Computed values

When Mg4SnSb [P4/mmm, No. 123] is calculated with GGA-PBEsol, the bulk elastic modulus is 39 GPa.
We ran SevenNet-0 (machine-learned potential) on MnFe4Co [P3m1, No. 156] and found that its bulk elastic modulus is 168 GPa.
We ran PET-OMat-S (machine-learned potential) on Rb2Li2STe [P4mm, No. 99] and found that its bulk elastic modulus is 21 GPa.
When MgCd3Zn2Te6 [Cm, No. 8] is calculated with PET-OMat-S (machine-learned potential), the bulk elastic modulus is 36 GPa.
We ran PET-OMat-S (machine-learned potential) on Ag2FeSnS4 [Pmn21, No. 31] (remark: not the ground state) and found that its bulk elastic modulus is 56 GPa.
When Ti2Nb2CN3 [P4mm, No. 99] is calculated with PET-OMat-S (machine-learned potential), the bulk elastic modulus is 275 GPa.
When CaMgRu2O6 [P312, No. 149] is calculated with HSEsol (remark: not the ground state; doubtful), the bulk elastic modulus is 127 GPa.
We ran GGA-PBEsol on CaNbO4 [P-1, No. 2] and found that its bulk elastic modulus is 101 GPa.
We ran PET-OMat-S (machine-learned potential) on CoPdZn2 [P4/mmm, No. 123] and found that its bulk elastic modulus is 146 GPa.
We ran rVV10 on Hf4ZrS4Se6 [Cm, No. 8] and found that its bulk elastic modulus is 37 GPa.
We ran GGA-PBEsol on Th4N2Bi2SO [C222, No. 21] and found that its bulk elastic modulus is 87 GPa.
We ran WC on Cs2TaBr6 [P-3m1, No. 164] and found that its bulk elastic modulus is 13 GPa.
When Rb2TeBr3ClI2 [Cm, No. 8] is calculated with GGA-PBEsol, the bulk elastic modulus is 11 GPa.
When NbV5Ni2 [P-4m2] is calculated with SevenNet-0 (machine-learned potential), the bulk elastic modulus is 177 GPa.
When Ga2GeSe [I-42d] is calculated with PET-OMAD-S (machine-learned potential), the bulk elastic modulus is 54 GPa.
When Al2TeSe4 [I4/m, No. 87] is calculated with r²SCAN, the bulk elastic modulus is 22 GPa.
When Cd2HgSe2Te [Cm, No. 8] is calculated with PET-OMat-S (machine-learned potential), the bulk elastic modulus is 39 GPa.
When RbClF [I4/mmm, No. 139] is calculated with vdW-DF-cx, the bulk elastic modulus is 25 GPa.
We ran r²SCAN on Ba2LaTaO6 [C2/m, No. 12] and found that its bulk elastic modulus is 132 GPa.
When SnNi2Se3 [P-3m1, No. 164] is calculated with SevenNet-l3i5 (machine-learned potential), the bulk elastic modulus is 34 GPa.
We ran PET-MAD-S 1.6 (machine-learned potential) on GaAl2As3 [Pm, No. 6] and found that its bulk elastic modulus is 67 GPa.
We ran PET-MAD-S 1.6 (machine-learned potential) on CsCuSe [Cmcm, No. 63] and found that its bulk elastic modulus is 15 GPa.
We ran PET-MAD-S 1.6 (machine-learned potential) on Sc6Bi3Te2S [C2/m] and found that its bulk elastic modulus is 62 GPa.
We ran GGA-PBEsol on FrRuF6 [R-3m, No. 166] and found that its bulk elastic modulus is 12 GPa.